bare Ru(0001), reaction Me* + H* → CH4 (ligand's removal by adsorbed hydrogen; following CH4 → Me* + H*), 1.01 nm² cell / r²SCAN+rVV10 (remark: not checked against measurements) / ΔE_rxn (separated products) 0.73 eV / ΔE_rxn (adsorbed products, before desorption) 0.54 eV / desorption energy of the gaseous product 0.19 eV
Al(N(CH3)2)(ads) → Al(ads) + N(CH3)2(ads) on Mo(321) / r²SCAN+rVV10//rev-vdW-DF2 (remark: this method puts whole depositions too far uphill) / reaction energy at infinite separation of the adsorbed species -0.46 eV
H2* → 2 H* on Rh(211) / RPBE//rev-vdW-DF2 (remark: not checked against measurements) / reaction energy at infinite separation of the adsorbed species -0.48 eV
methyl-functionalized amorphous SiO2 (model of SiOCH) with 2.8 Si-CH3/nm² and 1.4 OH/nm², reaction [C4H12NSi]* + Ru(PhEt)(Et-chd) → [C4H12NSi]Ru(PhEt)* + Et-chd (Ru(PhEt)(Et-chd) = (1-ethyl-1,4-cyclohexadiene)(ethylbenzene)ruthenium) at a full inhibitor layer of bis(dimethylamino)dimethylsilane (bound by SiMe2(NMe2)2 + H* → SiC4H12N* + C2H7N; 0.7 per nm²), simulation cell cross-section 1.45 nm² / rev-vdW-DF2//r²SCAN+rVV10 (remark: not checked against measurements; one patch of a glass that a learned potential made; other bonds change too; the slab may have a lower form) / reaction energy from the separated reactants to the separated products 1.74 eV
reaction Mo((CH3)3CNH)(NH3)* → Mo((CH3)3CNH)(NH2)* + H* on Mo/N-terminated β-Mo2N(001) / optB88-vdW//rev-vdW-DF2 (remark: this method puts whole depositions too far uphill; the program warned about an electronic state) / reaction energy at infinite separation of the adsorbed species -1.12 eV
C2H5* + O* -> C2H4* + OH* on W (110) / r²SCAN+rVV10//rev-vdW-DF2 (remark: not checked against measurements) / reaction energy at infinite separation of the adsorbed species 0.62 eV
amorphous Al2O3 with 7.2 OH per nm², reaction [C2H5O]* + Hf(NMe2)4 → NMe2* + [C2H5O]Hf(NMe2)3 (Hf(NMe2)4 = tetrakis(dimethylamido)hafnium) at a full inhibitor layer of ethanol (bound by EtOH + OH* → C2H5O* + H2O; 5.4 per nm²), less one molecule per cell,, 1.11 nm² cell / optB88-vdW//r²SCAN+rVV10 (remark: not checked against measurements; one patch of a glass that a learned potential made; the separated products may be too high; the slab has a lower form) / reaction energy from the separated reactants to the separated products -0.08 eV
reaction Ti(CH3CH(CH3)O)* → Ti(CH3C(CH3)O)* + H* on N/Ti-terminated TiN(100) / RPBE//rev-vdW-DF2 (remark: this method puts whole depositions too far uphill) / reaction energy at infinite separation of the adsorbed species 0.89 eV
otherwise clean Si0.5Ge0.5(001)(2×1) of an unrelaxed epilayer lattice-locked to silicon, −2.0% biaxial strain, reaction Cl* + H* → HCl(g) (recombinative desorption) at the two atoms of one dimer (Ge-Cl and Ge-H), periodic surface cell, 2.36 nm² / RPBE//r²SCAN+rVV10 (remark: not checked against measurements; one random arrangement of the alloy; the reference surface relaxed to a lower form) / ΔE_rxn (separated products) 1.21 eV / ΔE_rxn (adsorbed products, before desorption) 1.35 eV / desorption energy of the gaseous product -0.15 eV